Hf6Ru5Ir in No. 71 | r2SCAN | mean Bader charge (Hf): 1.60 e | mean Bader charge (Ru): -1.52 e | mean Bader charge (Ir): -2.04 e
NdAu2Al2 in No. 129 | r2SCAN | mean Bader charge (Nd): 1.62 e | mean Bader charge (Au): -2.45 e | mean Bader charge (Al): 1.64 e
rhombohedral Cs4PbBr6 | r²SCAN+rVV10 | mean Bader charge (Cs): 0.84 e | mean Bader charge (Pb): 1.15 e | mean Bader charge (Br): -0.75 e
LaY3Se4 in No. 194 | r²SCAN+rVV10 | mean Bader charge (La): 1.30 e | mean Bader charge (Y): 1.71 e | mean Bader charge (Se): -1.61 e
TiCuGa in No. 71 | r2SCAN | mean Bader charge (Ti): 1.27 e | mean Bader charge (Cu): -0.70 e | mean Bader charge (Ga): -0.57 e
KCr2F12 in No. 2 | r²SCAN+U+rVV10 | mean Bader charge (K): 0.93 e | mean Bader charge (Cr): 2.54 e | mean Bader charge (F): -0.50 e
Mg6PdCu in No. 139 | r2SCAN | mean Bader charge (Mg): 0.85 e | mean Bader charge (Pd): -3.15 e | mean Bader charge (Cu): -1.93 e
Sr5Ta4O15 in No. 164 | r2SCAN | mean Bader charge (Sr): 1.65 e | mean Bader charge (Ta): 2.96 e | mean Bader charge (O): -1.34 e